Simulation summary

| crystal | symmetry | system | functional | remark | surface energy [J m-2] |
|---|---|---|---|---|---|
| CuAl2-type Ta2Ni | I4/mcm, #140 | (101) surface, 7.7 Å thick film | DFT (r2SCAN) | doubtful: it includes the strain energy of another functional's geometry | 2.96 |